We ran DD-r2SCANH on KSc(SO4)2 [R3] and found that its computed band gap is 9.52 eV.